DFT results

formula; symmetry; functional; volume per atom [Å³/atom]
orthorhombic GaNaRb2Sb2; Ibam, no. 72; r2SCAN+rVV10; 34.1